CsCm2Ti2NbO10 [Cm, No. 8] / DFT (r2SCAN) / electron mass (along b) 0.43 m_e / electron mass (along a) 0.44 m_e
CaPt2Zn2 [I4/mmm, No. 139] / DFT (r2SCAN) / bulk modulus 109 GPa
ZrFe4In [F-43m] / DFT (r2SCAN) (remark: metallic, and in good metals electrons carry most of the heat) / bulk over shear modulus 2.18 / longitudinal sound speed 5.01 km/s / transverse sound speed 2.67 km/s / mean sound speed 2.99 km/s / Debye temperature 362 K / minimum lattice thermal conductivity 0.96 W/(m K)
Ba8SrCa3W4O24 [P-1, No. 2] / r2SCAN shifted to the HSE06 gap / refractive index at long wavelengths 2.04 / electronic permittivity 4.18 / refractive index at 589 nm 2.10 / birefringence at long wavelengths 0.010 / birefringence at 589 nm 0.011 / Abbe number 28
La2AuAl [P2_1/m, No. 11] / DFT (r2SCAN) / mean Bader basin volume (La) 27.0 Å³ / mean Bader basin volume (Au) 36.3 Å³ / mean Bader basin volume (Al) 24.0 Å³
Y5Ga2Sb [I4/mcm] / DFT (r2SCAN) / unscreened plasma energy of free electrons 2.18 eV / least unscreened plasma energy over polarisations 1.99 eV / lowest plasmon 13.76 eV / plasmonic quality −ε1/ε2 at 633 nm 0.09 / sunlight absorbed by an opaque piece 50 % / daylight through a 10 nm film 37 %
Tm2Pd2Pb [P4/mbm, No. 127] / DFT (r2SCAN) / field gradient Vzz (Pd) 10.9 ×10²¹ V/m² / field gradient's asymmetry (Pd) 0.41 / quadrupole coupling size (Pd) 173 MHz / highest NQR line (Pd) 50.4 MHz / field gradient Vzz (Pb) 19.9 ×10²¹ V/m² / field gradient's asymmetry (Pb) 0.00
Ti3Ta4Nb4 [C2/m, No. 12] / DFT (r2SCAN) / states at the Fermi level 1.45 per eV per atom
Li3PmSm2Te6 [C2/m, No. 12] / r2SCAN+rVV10 shifted to the HSE06 gap (remark: 4f levels left out) / calculated onset above band gap 1.27 eV / onset of direct absorption at 10 per μm 2.68 eV / direct absorption at 589 nm 0.00 per μm / efficiency of an ideal solar cell 0.5 μm thick by direct absorption 4.6 %
MnCo2Zn [Imm2, No. 44] / DFT (r2SCAN) / wavelength (dip in reflectance) 550 nm / reflectance (dip in reflectance) 46 %
WSi2O6 [C2/c, No. 15] / r2SCAN+U / volume 12.3 Å³/atom
RbK2VSe4 [I-42m] / r2SCAN+rVV10 / quadrupole coupling size (K) 4.23 MHz / highest NQR line (K) 2.12 MHz / field gradient Vzz (V) 0.131 ×10²¹ V/m² / field gradient's asymmetry (V) 0.00 / quadrupole coupling size (V) 0.165 MHz / highest NQR line (V) 0.035 MHz
BaSn2O3 [C2/c, No. 15] / GW (G₀W₀@r2SCAN) / calculated least direct gap 2.73 eV / quasiparticle weight at valence top 0.78 / quasiparticle weight at conduction bottom 0.79 / calculated band gap with spin-orbit coupling 2.29 eV / calculated least direct gap with spin-orbit coupling 2.72 eV
Cu3ZnGe [R-3m, No. 166] / DFT (r2SCAN) / shear modulus 50.1 GPa / Young's modulus 130 GPa / Poisson ratio 0.30 / density 7.86 g/cm³ / hydrostatic bulk modulus 110 GPa / universal anisotropy index 0.42
PmTbIn2Te4 [P2/m, No. 10] / r2SCAN+rVV10 / nearest neighbours (Tb–Te) 3.10 Å / nearest neighbours (Pm–Te) 3.15 Å / nearest neighbours (In–Te) 3.35 Å
Sr6Sn2O [P2_1/c, No. 14] / DFT (r2SCAN) / mean Bader basin volume (Sr) 23.1 Å³ / mean Bader basin volume (Sn) 63.2 Å³ / mean Bader basin volume (O) 17.5 Å³
Cs3Ag2NpBr9 [P-3m1, No. 164] / r2SCAN+U / formation energy -1.53 eV/atom
LaPd2SnAs [P4/nmm, No. 129] / DFT (r2SCAN) / interband ε2 (0.5 eV) 50 / interband ε2 (0.75 eV) 42 / interband ε2 (1 eV) 31 / interband ε2 (1.25 eV) 25 / interband ε2 (1.5 eV) 16 / interband ε2 (2 eV) 14
Zr6PtSn2 [P-62m, No. 189] / DFT (r2SCAN) / mean Bader basin volume (Zr) 18.2 Å³ / mean Bader basin volume (Pt) 28.7 Å³ / mean Bader basin volume (Sn) 30.7 Å³
BiTa(P2O7)2 [P2_1/c, No. 14] / DFT (r2SCAN) / nearest neighbours (P–O) 1.48 Å / nearest neighbours (Ta–O) 1.93 Å / nearest neighbours (Bi–O) 2.31 Å
KInNbCl6 [P-31c] / r2SCAN+rVV10 / hole mass (in the ab plane) 1.9 m_e
Na2SrGeS4 [R3c] / DFT (r2SCAN) / bulk over shear modulus 1.78 / longitudinal sound speed 4.37 km/s / transverse sound speed 2.48 km/s / mean sound speed 2.76 km/s / Debye temperature 287 K / minimum lattice thermal conductivity 0.63 W/(m K)
Pd5AgAl6 [P2/m, No. 10] / DFT (r2SCAN) / shear modulus 53.9 GPa / Young's modulus 145 GPa / Poisson ratio 0.35 / density 7.66 g/cm³ / hydrostatic bulk modulus 160 GPa / universal anisotropy index 2.0
SrMg2Pt4Ge4 [I-42m] / DFT (r2SCAN) / interband ε2 (3 eV) 14 / interband ε2 (5 eV) 7.3